Calculated properties

| Crystal | Symmetry | Case | Theory | Remark | Result |
|---|---|---|---|---|---|
| CdF2(111) | - | reaction Cd* + 2 F* + 2 Hacac(g) → Cd vacancy + Cd(acac)2(g) + 2 HF(g) at a top Cd atom (originally bonded to 7 F), simulation cell with a 1.50 nm² cross-section parallel to the surface | ωB97M-V//r²SCAN+rVV10 | r2SCAN+rVV10 missed its lab check on which materials etch | overall reaction energy per removed atom 3.77 eV |
| solution reaction H2O2 + Mo(O)2(OH)(NHMo(O)2(OH)) → Mo(O)2(OH)(NH2) + Mo(O)2(OH)(OOH) (solvent: water) | - | purely implicit solvation in pure water, undissociated molecules at 1 M | LC-ωPBE-D3(BJ)/SMD//B3LYP-D4 | checked against only a few measurements | change in Gibbs energy on reaction at 25 °C -47.8 kJ mol⁻¹ |
| an extra O atom in amorphous Pd80Si20 | - | in one cell, at the most stable site, with nearby atoms Si 1.66, Pd 2.29, Pd 2.38, Pd 2.39 Å away, without zero-point energy | DFT-r2SCAN | not checked against measurements; a learned potential made the glass | ΔE_sol per atom from triplet O2(g) at the lowest-energy site -0.73 eV |
| reaction 5/2 Al(C2H5)3(g) + 1/2 [RuF5]2(g) → Ru(s) + 5/2 Al(C2H5)2F(g) + 5/2 C2H4(g) + 5/2 HF(g) | - | - | r²SCAN+rVV10//rev-vdW-DF2 | this method missed its lab check, putting depositions too far uphill | reaction energy from total electronic energies -4.07 eV; Δ_rG at 200 °C, p_i = 1 bar for every gas -7.41 eV; Δ_rG at 300 °C, p_i = 1 bar for every gas -8.07 eV; Δ_rG at 400 °C, p_i = 1 bar for every gas -8.71 eV |
| the gas-phase reaction MoO2Br2 + SiCl(OSiH3)3 → MoO2BrCl + SiBr(OSiH3)3 | - | second reactant: a molecular model of a chloride; surface modeled: silica | transition-state theory with Eckart tunneling on PBE0-D3(BJ)//ωB97X-D3(BJ) | not checked against measurements | log10 k_HPL at 100 °C (k in cm³/molecule/s) -32.7; log10 k_HPL at 200 °C (k in cm³/molecule/s) -29.4; log10 k_HPL at 300 °C (k in cm³/molecule/s) -27.1; log10 k_HPL at 400 °C (k in cm³/molecule/s) -25.6 |
| hydroxylated monoclinic HfO2(001), with 7.6 bridging OH per nm² | - | reaction O-H* + O-SiCl3* → (O)2SiCl2* + HCl (later ligand exchange; following O-H* + SiCl4 → O-SiCl3* + HCl; the grafted Si is bonded to two O and one OH of the surface), calculated in a cell of 1.06 square nanometers | r²SCAN+rVV10 | - | Δμ_z per cell (z outward, surface after the step minus surface before, any gaseous product removed) 0.28 e Å |
| perovskite SrZrO3 with 1 In substituting for Zr and 1 H interstitial per 8 formula units | - | most stable configuration found, fully relaxed, P1 symmetry, pseudocubic a ≤ b ≤ c, clamped single-domain values at 0 K | DFT (LDA) | the same calculation in r2SCAN+rVV10 missed its lab check | minimum eigenvalue of the total (electronic + ionic) dielectric tensor 25.2; median eigenvalue of the static permittivity tensor ε_s 27.9; largest eigenvalue of the static dielectric tensor 35.1 |
| amorphous In-Zn mixed oxide with a molar In-to-Zn ratio of 2:1 | - | O atom (bonded to 3 In and 1 Zn; 3.62 Å from the defect) at an O vacancy with one H 3.1 Å away (charge -1; as H on metal; the missing O was bonded to 3 In; the metals nearest to the vacant site are In at 1.5 Å, In at 2.1 Å, In at 2.4 Å, Zn at 2.4 Å and In at 3.6 Å) | HSE06 on r²SCAN geometries | such values missed their lab check; a learned potential made the glass; it may ionize in a larger cell; metals trap two of the electrons, and in HSE06 such forms are almost never as stable as charge +1; includes a lasting rearrangement of the glass | ¹⁷O quadrupole coupling C_Q (eQV_zz/h) 3.04 MHz |
| SiO2/4H-SiC stack with (0001) and (000-1) interfaces | - | C atom (bonded to 1 H at 1.08 Å and 3 Si at 1.86 to 1.87 Å; bonded to the added H; 3.9 Å into the 4H-SiC from the interface at the Si face (0001) of 4H-SiC) at a Si vacancy with added 3 H (charge 0; spin moment 1 μB; 3.1 Å into the 4H-SiC from the interface at the Si face (0001) of 4H-SiC) in a stack | r²SCAN ΔSCF on HSE06 geometries | atoms' shifts narrowly missed their lab check; one small model of the interface; the mean of any spin-split line | C 1s CLS vs. the mean BE inside defect-free 4H-SiC 0.01 eV |
| monolayer CuInP2Se6 in the CuInP2S6 structure | - | biaxial strain ε = -2%, optimized from a polar starting geometry, P↑ | HSE06 on r²SCAN+rVV10 geometries | not checked against measurements | valence-band maximum (VBM) at Γ vs. vacuum above the slab -5.852 eV; E_CBM(Γ) − E_vac (top side) -3.715 eV |
| AlN(10-10), with one NH2 on each top Al and one H on each top N | - | C atom (in C6H18N3Sn; bonded to 3 H and N; one of 6 alike) of the adsorbed product of the step N-H* + Sn(NMe2)4 → N-Sn(NMe2)3* + HNMe2, coverage 1.08 per nm² | HSE06 ΔSCF on r²SCAN+rVV10 geometries | not checked against measurements; the product may have lower forms | C 1s core-level shift relative to C bonded to 3 H and N in gas-phase Sn(NMe2)4 -1.67 eV |
| amorphous Ga-Zn mixed oxide with a molar Ga-to-Zn ratio of 1:1 | - | O atom (bonded to 1 Ga and 3 Zn; 3.17 Å from the defect) at interstitial H (charge -1; as a hydroxyl; nearest metals Zn at 2.2 Å, Zn at 2.3 Å, Zn at 2.4 Å, Zn at 2.5 Å and Zn at 2.8 Å) | LAK on r²SCAN geometries | such values missed their lab check; a learned potential made the glass; metals trap two of the electrons; includes a lasting rearrangement of the glass | ¹⁷O quadrupole coupling C_Q (eQV_zz/h) -4.43 MHz |
| cubic Y2O3 | Ia-3 | Al on Y's site next to N on O's site, charge +3, C1 symmetry, atom: the defect's N, with 2 O, 1 Al and 2 Y as neighbours | DFT-r2SCAN | - | on-site force constant along the stiffest axis (all other atoms fixed) 29.1 eV/Å²; on-site IFC (intermediate axis, other atoms fixed) 14.4 eV/Å²; on-site force constant along the softest direction (all other atoms fixed) 11.5 eV/Å² |
| amorphous In-Ga mixed oxide with a molar In-to-Ga ratio of 2:1 | - | O atom (bonded to 4 In; 3.49 Å from the defect) at interstitial H (charge +1; as a hydroxyl; nearest metals In at 2.6 Å, In at 2.6 Å, In at 2.8 Å, Ga at 2.8 Å and Ga at 3.0 Å) | DFT-r2SCAN | such values missed their lab check; a learned potential made the glass; the sign means little, as η is near 1 | ¹⁷O quadrupole coupling C_Q (eQV_zz/h) -1.96 MHz; η_Q 0.91 |
| bare m-ZrO2(-111) surface | - | C atom (bonded to 3 H and In; C-In 2.16 Å) of intact adsorbed InMe3, coverage 0.75 × 10¹⁴ cm⁻² | HSE06 ΔSCF on r²SCAN+rVV10 geometries | its lab check passed, but had no case like this | C 1s binding energy (referenced to the vacuum level of the adsorbate-free surface, calibrated to one measured line) 288.36 eV |
| the reaction Si2Cl6* → 2 SiCl3* on Ni-terminated δ-Ni2Si(100) (axes b < a < c) precovered with 22.9 Ni per nm² | - | 1.05 nm² cell | harmonic transition-state theory on RPBE//rev-vdW-DF2 | the path may rise further; only an estimate, as no saddle converged; may be too fast, as any rise to the separated fragments isn't counted; further bonds break past the saddle | log10 of the reactive uptake coefficient per gas-surface collision at T = 300 °C -11.5 |
| 4H-SiC | - | H_i–Vac_C complex, quasi-cubic C site, spin moment 0 μB in charge state +1 and 1 μB in charge state 0 | DFT-HSE06 | - | generalized coordinate change ΔQ, charge states +1/0 1.11 amu^½ Å; largest shift in atomic position between the relaxed +1 and 0 charge states 0.12 Å |
| α-Al2O3 | R-3c | Mg_Al–Cl_O complex, charge +1, spin 1/2, about C1 symmetry, nucleus: O with 3 Al at 1.85 to 1.96 Å and 1 Mg at 2.22 Å, 2.65 Å from the atom with the most spin | r²SCAN on HSE06 geometries | this charge is never the stable one | C_Q(¹⁷O) 2.90 MHz; atomic spin population (Voronoi partitioning) 0.036 electrons |
| O vacancy near the interface in Al2O3/SiO2/Si(001) | - | depth 1.4 Å in a-SiO2 from interface 4, the lower face of Si(001), with 2 Si nearest neighbours | DFT-HSE06 | one site in one model; one charge is only metastable; this method missed its lab check | vertical charge transition level above the Si VBM (charge +1 → 0) 0.67 eV; reorganization energy in the final charge state, q = +1 → 0 1.22 eV; offset ΔQ of the potential energy minima in the configuration coordinate diagram, +1/0 12.2 amu^½ Å |
| SiO2 on (001) silicon | - | O atom (bonded to 2 Si at 1.61 to 1.62 Å with an angle of 132°; 4.5 Å from the defect's centre; 0.5 Å into the amorphous SiO2 from the interface) at In on Si's site with added H (charge 0; 3.2 Å into the Si from the interface) in a stack | PBEsol ΔSCF on HSE06 geometries | atoms' shifts narrowly missed their lab check; one small model of the interface | O 1s chemical shift relative to the same atom in the absence of the defect 0.15 eV; O 1s ΔBE, initial-state part (with defect minus without, same atom) 0.16 eV; final-state component of the O 1s CLS vs. the same atom in the defect-free cell -0.01 eV |
| Os | P63/mmc | fluorine hopping between interstitial positions | DFT-r2SCAN | not checked against measurements; reaching this path from the most stable site may cost more | migration energy for three-dimensional diffusion excluding zero-point energy 1.46 eV; ZPE-corrected migration barrier for 3D diffusion 1.43 eV |
| aqueous-phase hydrolysis of the Hf-O linkage by H3O⁺ in the Hf(OH)3-OHf(OH)3 cluster representing HfO2 | - | 1 M etchant, +4 explicit H2O, hydrolytic cleavage | r²SCAN-D4/SMD//B3LYP-D4 | this method missed its lab check; the change with temperature is unreliable; the metal has fewer neighbors than in many solids, so may react far more easily than its film; the metal may hold too few waters; ωB97M-V's barriers on metals are below measured ones; forms with a further bridge, which can be much lower, were left out | log10 k (Eyring, per bond, k in s⁻¹, 80 °C, 1 M etchant) 4.9; log10 k (Eyring, per bond, k in s⁻¹, 160 °C, 1 M etchant) 6.3 |
| thermal ALD of TiSi2 on Si/Ti-terminated C54-TiSi2(131) (axes a < b < c) from Ti(CH3)2Cp2, then SiH2Cl2 | - | doses: 10 Pa for 2 s then 100 Pa for 10 s, with 5 s purges | a mean-field microkinetic model on RPBE//rev-vdW-DF2 (worse than guessing on published processes) | this model missed its lab check; the model has no sink for the precursor's carbon, so any that stays limits growth; saturation is unsure, as dense layers rebuild the surface; no growth of TiSi2, with solid C favoured; that may be false, as this functional puts deposition too far uphill | net Si gain per ALD cycle at a substrate temperature of 300 °C 0.00 atoms/nm²; net Ti gain per ALD cycle at a substrate temperature of 300 °C 0.00 atoms/nm² |
| Ge(111)-H surface (one H on each top Ge atom) at an adsorbed HF coverage of 0.8 per nm² | - | reaction HF(g) → HF(surface, split or whole), simulation cell with a 1.25 nm² cross-section parallel to the surface | HSE06//r²SCAN+rVV10 | r2SCAN+rVV10 missed its lab check on metals; a rebuilt layer, which a real surface needn't reach | coverage-averaged reaction energy, 0 → this coverage 0.48 eV |